DFT results

Ag on Mg's site in Mg2CdSeS2 (space group Cmc21) was studied in r2SCAN+rVV10, against HSE06's band edges, where its defect's acceptor level, above the valence-band top equals 1.50 eV.
Within DFT (r2SCAN), the HfTaB₃ (010) surface (space group Cmcm, #63) is found to have a work function of 4.16 eV.
Within a hydrogen-like model (on r2SCAN+rVV10's band mass), Al at an interstitial site in BiIn₃S₄ (space group Cc, #9) (remark: a hydrogen-like estimate) is found to have a defect's donor level by DD-RSH-CAM, below the conduction-band bottom of 0.01 eV.
Within DFT (r2SCAN), Pt₆Cu₅ (space group P1, #1) is found to have a density of 16.34 g/cm³, an energy above competing phases of 45 meV/atom, a cohesive energy of 4.98 eV/atom and a states at Fermi level of 0.64 per eV per atom.
Within DFT (r2SCAN), RbNa₂BN₂ (space group I4/mmm, #139) is found to have an energy of formation of -0.66 eV/atom.
Within B3LYP, Mg₇CuZn₁₆As₁₆ (space group C2/m, #12) is found to have a volume of 20.0 Å³/atom.
Ti₄ZnAl₅ (space group P4/m, #83) was studied in DFT (r2SCAN), where its volume equals 15.8 Å³/atom.
cobalt(IV) oxide (space group C2/m, #12) was studied in r2SCAN+U, where its density equals 4.81 g/cm³ and its energy above competing phases equals 159 meV/atom.
Within DFT (r2SCAN), Fe₃In₂ (space group R3̄m, #166) is found to have a volume of 16.3 Å³/atom.
pseudowollastonite-type BaGeO3 (space group C2/c) was studied in Slack's formula on r2SCAN's elastic constants, where its lattice thermal conductivity at 300 K by Slack's formula equals 1.5 W/(m K).
Within DFT (r2SCAN), Nb₃Se₄ (space group P6₃/m, #176) is found to have a density of 6.41 g/cm³, an energy above competing phases of -48 meV/atom, a cohesive energy of 5.23 eV/atom and a states at Fermi level of 0.46 per eV per atom.
Within r2SCAN+rVV10, Tl2HfSeS2 (space group P21/m) is found to have a volume of 25.9 Å³/atom.
HfFeAl₅ (space group P4/mmm, #123) was studied in DFT (r2SCAN), where its bulk modulus equals 111 GPa.
the Mn₃Fe (100) surface (space group P1, #1) was studied in DFT (r2SCAN), where its surface energy equals 1.92 J/m2.
Within hybrid DFT (HSE06), CdInCrS₄ (space group Imma, #74) is found to have a theoretical least direct gap of 2.54 eV.
Within DFT (r2SCAN), UIrGe2 (space group Immm) is found to have a bulk modulus of 134 GPa.
Y₄Al₂O (space group I4/mmm, #139) was studied in DFT (r2SCAN), where its energy of formation equals -1.13 eV/atom.
Within G0W0 with spin-orbit coupling, Sr8Ca18MgO27 (space group R-3m) is found to have a theoretical band gap of 6.08 eV.
Ag₂MgIn₂S₅ (space group C222₁, #20) was studied in hybrid DFT (HSE06), where its theoretical least direct gap equals 1.91 eV.
Within DFT (r2SCAN), GdRu₂Si₂ (space group I4/mmm, #139) is found to have a theoretical band gap of 0.00 eV.
FeZn (space group P4/mmm, #123) was studied in DFT (r2SCAN), where its energy of formation equals -0.01 eV/atom.
Within hybrid DFT (HSE06), MnAs₂O₆ (space group P3̄1m, #162) is found to have a theoretical band gap of 3.61 eV.
KAgZrS₃ (space group P2₁/m, #11) was studied in r2SCAN+rVV10, where its energy of formation equals -1.38 eV/atom.
chalcophanite (ZnMn₃O₇·3H₂O) was studied in r2SCAN+U+rVV10, where its shear modulus equals 47 GPa and its Young's modulus equals 121 GPa.
the NiAs-type scandium monotelluride (101̄1) surface (space group P6₃/mmc, #194) was studied in DFT (r2SCAN), where its work function equals 2.59 eV.
Within r2SCANh, Ca8In15SbO32 (space group Cm) (no spin) is found to have an energy of formation of -2.21 eV/atom.
Within r2SCAN+rVV10, Li₂In₂GeSe₆ (space group Cc, #9) is found to have a binding energy of a hydrogen-like donor of 52.8 meV, an orbital radius of a hydrogen-like donor of 13.9 Å and a static permittivity that screens a point charge of 9.9.
Within HSEsol, Cs₇RaHg₄Ge₄Te₁₆ (space group F222, #22) is found to have a theoretical band gap of 0.00 eV.
Al-site Fe in ordered Ga₀.₈₇₅Al₀.₁₂₅P (space group F4̄3m, #216) was studied in r2SCAN, against HSE06's band edges, where its defect's acceptor level, above the valence-band top equals 1.02 eV and its defect's deepest level, from the nearer band edge equals 1.02 eV.
Na₃AlP₂ (space group Ibam, #72) was studied in DFT (r2SCAN), where its net moment equals 0.00 μB/atom.
Within hybrid DFT (HSE06), MnSc₂O₄ (space group Fd3̄m, #227) is found to have a volume of 12.3 Å³/atom.
Within hybrid DFT (HSE06), Rb₄OI₂ (space group I4/mmm, #139) is found to have a theoretical band gap of 1.99 eV.